crystal	symmetry	system	theory	remark	result	lab value
rhombohedral promethium(III) oxide	R-3c	-	HSE06	4f levels left out	theoretical least direct gap 5.79 eV	-
hexagonal Pt3Y2Zn	P6_3/mmc	compare: mixture	BEEF-vdW	-	formation energy in BEEF-vdW -1.021 eV per atom; spread of the formation energy over BEEF-vdW's ensemble 0.095 eV per atom; spread of the energy above the mixture of its competing phases 55 meV per atom; share of the ensemble in which it lies below the mixture of its competing phases 21 %	-
orthorhombic K3LiO10Ti4	Cmcm	-	r2SCAN+rVV10	-	volume 13.1 Å³/atom	-
cubic LuOs2V	Pm-3m	-	r²SCAN	-	shear modulus 95 GPa; Young's modulus 248 GPa	-
tetragonal KNaNbO5Sm	P4/nmm	-	HSE06	4f levels left out	theoretical band gap 4.97 eV	-
Ba2InBS5	Pmc21	-	r²SCAN	-	energy of formation -1.52 eV/atom	-
orthorhombic F2MoO	Imma	-	r2SCAN+U	-	energy of formation -2.33 eV/atom	-
orthorhombic AlK2NaP2	Ibam	-	HSE06 under pressure (with r2SCAN+rVV10's cells and pressures)	-	HSE06 gap's slope with the logarithm of the volume -6.02 eV; least direct HSE06 gap's slope with the logarithm of the volume -5.89 eV	-
Bi4Ti3O12	Fmm2	-	PBE	-	net moment 0.00 μB/atom	-
orthorhombic thallium tin trichloride	Pnma	-	PBE	-	volume 34.7 Å³/atom	-
Au4HgPbP4	P21/m	-	r2SCAN+rVV10	-	energy of formation -0.16 eV/atom	-
tetragonal iron(II) telluride	P4_2/mmc	-	r²SCAN	-	largest atomic moment 3.28 μB; magnetisation 0.00 T; size of the spin polarisation at Fermi level 0.0 %; lead of parallel spins over the best other order -103.4 meV per magnetic atom	FeTe (P4/nmm): ordered moment 2 μB (for Fe, approximate, slightly off-stoichiometric)
calcite-type manganese carbonate	-	-	PBE	-	density 3.63 g/cm³; energy above competing phases 18 meV/atom; cohesive energy 5.64 eV/atom	density 3.7 g/cm³ (hexagonal, 298 K)
orthorhombic ClGe2I4In	Fmm2	-	r2SCAN+rVV10	-	energy of formation -0.42 eV/atom	-
Ge2SeS	P21/m	-	r2SCAN+rVV10	-	density 4.76 g/cm³; energy above competing phases 30 meV/atom; cohesive energy 3.72 eV/atom	-
monoclinic gallium niobate	C2/m	-	r²SCAN	-	energy of formation -2.57 eV/atom	-